{"compound": "NpPd2Rb2Te4", "space_group": "C2/m", "method": "r²SCAN+rVV10", "computed bandgap [eV]": 0.0}
{"compound": "Pd3TiMg2", "space_group": "Cmmm", "method": "DFT-r2SCAN", "NN Ti–Pd separation [Å]": 2.67, "NN Mg–Pd separation [Å]": 2.72}
{"compound": "CdCu2GeSeS3", "space_group": "Cm", "method": "DFT-r2SCAN", "modulus of rigidity [GPa]": 28.4, "elastic modulus (E) [GPa]": 75.5, "lateral contraction ratio ν": 0.33, "crystallographic density Dx [g/cc]": 4.92, "incompressibility K [GPa]": 73.5, "universal anisotropy index A^U": 0.91}
{"compound": "CuNiZr", "space_group": "I4mm", "method": "DFT-r2SCAN", "elastic constant C11 [GPa]": 192, "elastic constant C12 [GPa]": 134, "elastic constant C13 [GPa]": 110, "elastic constant C33 [GPa]": 264, "elastic constant C44 [GPa]": 46.3, "elastic constant C66 [GPa]": 101}
{"compound": "Ni3Mn", "space_group": "R-3m", "method": "DFT-r2SCAN", "resistivity–mean free path product along the worst axis [×10⁻¹⁶ Ω m²]": 13.4, "transport spin polarization Pt [%]": 56}
{"compound": "La3AlSn", "space_group": "C2/m", "method": "DFT-r2SCAN", "number of electrons in occupied 5s states per Sn atom": 1.4, "occupied Sn 5s band center relative to the Fermi level [eV]": -6.89, "number of electrons in occupied 5p states per Sn atom": 2.9, "occupied Sn 5p band center relative to the Fermi level [eV]": -1.53}
{"compound": "ScNiSn2", "space_group": "Cmcm", "method": "DFT-r2SCAN", "real part of the dielectric function at 633 nm": 4.4, "imaginary part of the dielectric constant at a wavelength of 633 nm": 21}
{"compound": "MnMoWTa", "space_group": "F-43m", "method": "DFT-r2SCAN", "unscreened plasma energy of the conduction electrons [eV]": 3.26, "lowest volume plasmon energy Ep [eV]": 15.88, "localised surface plasmon Q factor (−ε1/ε2) for 633 nm light": 0.03, "solar absorptance of an opaque sample [%]": 37, "luminous transmittance T_lum for a 10 nm thin film [%]": 12, "avg. Im ε_inter for λ from 800 to 2500 nm": 42}
{"compound": "Ir4Rh3Fe", "space_group": "C2/m", "method": "DFT-r2SCAN", "average QTAIM charge of Fe [e]": 0.80, "average QTAIM charge of Rh [e]": 0.03, "average QTAIM charge of Ir [e]": -0.22}
{"compound": "Ni4Sc3Ge2Si2", "space_group": "Immm", "method": "DFT-r2SCAN", "interband imaginary permittivity ε″ at 0.5 eV": 30, "interband imaginary permittivity ε″ at 0.75 eV": 18, "interband imaginary permittivity ε″ at 1 eV": 19, "interband imaginary permittivity ε″ at 1.25 eV": 23, "interband imaginary permittivity ε″ at 1.5 eV": 23, "interband imaginary permittivity ε″ at 2 eV": 19}
{"compound": "RbLiNpBr5", "space_group": "C2/c", "system": "237Np Mössbauer spectrum", "method": "DFT-r2SCAN", "Np isomer shift relative to NpAl2 [mm/s]": 29}
{"compound": "Ni4CaBaSi2", "space_group": "P-6m2", "method": "DFT-r2SCAN", "volume per atom [A^3/atom]": 18}